| formula | space group | system | functional | work function Φ [eV] | observed |
|---|---|---|---|---|---|
| W2C | P-31m | (10-11) surface | DFT (r2SCAN) | 4.01 | W2C (phase not stated): work function 4.58 eV (Richardson constant 190 A/cm2K2) |
| (221) Mg3HfPt4 surface | No. 51 | - | DFT (r2SCAN) | 4.25 | - |
| (111) Pd4Cu3 surface | No. 12 | - | DFT (r2SCAN) | 4.97 | - |
| (11-2) Ag7Al3 surface | No. 12 | - | DFT (r2SCAN) | 4.66 | - |